DFT results

r2SCAN gives BaAlNpO6 (P312) a Ba 5p orbital occupancy per atom of 5.9, a barycentre of the filled part of the Ba 5p band referenced to the valence band edge E_v of -10.19 eV, an Al 3p orbital occupancy per atom of 0.6, a barycentre of the filled part of the Al 3p band referenced to the valence band edge E_v of -3.64 eV, a Np 6d orbital occupancy per atom of 1.7 and a barycentre of the filled part of the Np 6d band referenced to the valence band edge E_v of -3.47 eV.

r2SCAN predicts that SrAg6Sn6 (Immm, #71) has an ε_2^inter(3 eV) of 13 and an ε_2^inter(5 eV) of 3.6.

HSE06 gives Mn3O2F4 (C2) a highest Mn on-site moment magnitude within atom-centered spheres of 4.08 μ_B.

r²SCAN+rVV10 shifted to the HSE06 gap gives K2LiAlBi2 (Ibam, #72) a computed optical absorption onset relative to E_g of 0.11 eV, a lowest photon energy with direct absorption coefficient α_dir ≥ 10 μm⁻¹ of 1.90 eV, a direct contribution to the absorption coefficient at 589 nm of 14 per μm and an ideal PCE at 0.5 μm absorber thickness (direct transitions only) of 29.1 %.

HSE06 gives K6MgBr8 (Fm-3m, #225) a computed E_g of 5.46 eV.

r2SCAN predicts that RbAgTiF6 (P312, #149) has a conduction-band effective mass parallel to the ab plane of 30 m0.

r2SCAN predicts that La6Zn5Ga (Cmmm) has a G-modulus of 26.5 GPa, a modulus of elasticity in tension of 67.6 GPa, a Poisson ratio (ν) of 0.27, a density of 6.41 g cm⁻³, a K of 49.6 GPa and an A_U of 0.72.

r²SCAN+rVV10 predicts that Cs4YI7 (C2/m, #12) has a mean Bader effective charge Q_B of Cs of 0.83 e, a mean Bader effective charge Q_B of Y of 1.97 e and a mean Bader effective charge Q_B of I of -0.76 e.

r2SCAN gives BaWO4 (I4_1/amd, #141) a bulk-to-shear modulus ratio of 4.18, a longitudinal wave speed c_L of 3.70 km s⁻¹, a transverse acoustic velocity of 1.57 km s⁻¹, a Debye velocity of 1.78 km s⁻¹, a Debye temperature of 198 K and a glass limit of κ_lat of 0.53 W/mK.

r2SCAN gives VPd5Zn4 (P4/mmm, #123) an average atomic basin volume of vanadium from Bader analysis of 11.1 Å^3, an average atomic basin volume of palladium from Bader analysis of 17.0 Å^3 and an average atomic basin volume of zinc from Bader analysis of 11.2 Å^3.

r2SCAN gives K3DyV2O8 (P-3m1, #164) a CBM effective mass of 1.80 m0.

r2SCAN gives PbZrO3 (Pba2, #32) an incompressibility of 121 GPa. Experimentally, PbZrO3 (orthorhombic perovskite, Pbam) has a bulk modulus of 154 GPa.

r2SCAN gives Hf2Al (P63/mmc) a volume per atom of 19.7 Å³/atom.

r²SCAN+U gives KBa2Cr2F11 (I4/mmm) a ΔE to next VB (same spin) of 0.00 eV.

r²SCAN shifted to the HSE06 gap predicts that Cs3MgZn2F9 (P-3m1) has a refractive index n (λ → ∞) of 1.57, a high-frequency dielectric constant of 2.46, an index of refraction at 589 nm of 1.58, a double refraction at long wavelengths of 0.000, a birefringence (λ = 589 nm) of 0.000 and an Abbe coefficient of 88.

r²SCAN+rVV10 predicts that C4H4CoN2O10V4 (P21/m) has a mean Bader effective charge Q_B of Co of 1.49 e, a mean Bader effective charge Q_B of V of 2.22 e, a mean Bader effective charge Q_B of C of 0.58 e, a mean Bader effective charge Q_B of O of -1.05 e, a mean Bader effective charge Q_B of N of -1.31 e and a mean Bader effective charge Q_B of H of 0.12 e.

HSE06 gives AgCl2F2 (P4/mbm, #127) a highest Ag on-site moment magnitude within atom-centered spheres of 0.55 μ_B.

r²SCAN+rVV10 predicts that Sr5SeS4 (C2/m, #12) has a 11 component of the elastic stiffness tensor in Voigt notation of 89.6 GPa, a 12 component of the elastic stiffness tensor in Voigt notation of 38.9 GPa, a 13 component of the elastic stiffness tensor in Voigt notation of 29.3 GPa, a 22 component of the elastic stiffness tensor in Voigt notation of 96.6 GPa, a 23 component of the elastic stiffness tensor in Voigt notation of 22.4 GPa and a 33 component of the elastic stiffness tensor in Voigt notation of 106 GPa.

r²SCAN+rVV10 shifted to the HSE06 gap predicts that Na3Pm2AcS6 (C2/m, #12) has a RI (λ = 589 nm, ⊥ ab plane) of 2.24, a refractive index along the b axis at 589 nm of 2.37 and a refractive index n_a at 589 nm of 2.37.

r2SCAN predicts that Sc2Ni3Rh (R-3m, #166) has a Sc 3d orbital occupancy per atom of 1.9, a band center ε_3d − E_F of occupied Sc states of -2.35 eV, a Ni 3d orbital occupancy per atom of 8.8, a band center ε_3d − E_F of occupied Ni states of -1.98 eV, a Rh 4d orbital occupancy per atom of 8.4 and a band center ε_4d − E_F of occupied Rh states of -3.00 eV.

r2SCAN gives Sc5GaS4 (I4/m, #87) a spectral reflectance R(λ) at 450 nm of 38 %, a spectral reflectance R(λ) at 550 nm of 45 %, a spectral reflectance R(λ) at 633 nm of 46 % and a spectral reflectance R(λ) at 650 nm of 46 %.

r²SCAN+rVV10 gives Cs3NdBi2Te6 (C2/m, #12) an electron density-of-states effective mass of 0.77 m0, a N_C (300 K) of 1.7e+19 per cm³, a gap to the next-higher conduction band of 0.33 eV, a valence-band hole effective mass of 1.2 m0, a hole DOS effective mass of 4.2 m0 and an effective valence band density of states (300 K) of 2.1e+20 per cm³.

r2SCAN gives La2Rh2Ir3B4 (Fmmm, #69) a spectral reflectance R(λ) at 450 nm of 43 %, a spectral reflectance R(λ) at 550 nm of 49 %, a spectral reflectance R(λ) at 633 nm of 55 % and a spectral reflectance R(λ) at 650 nm of 56 %.

r2SCAN gives Ba2Mg12In7 (P-3, #147) a mean Bader effective charge Q_B of Ba of 1.19 e, a mean Bader effective charge Q_B of Mg of 1.34 e and a mean Bader effective charge Q_B of In of -2.64 e.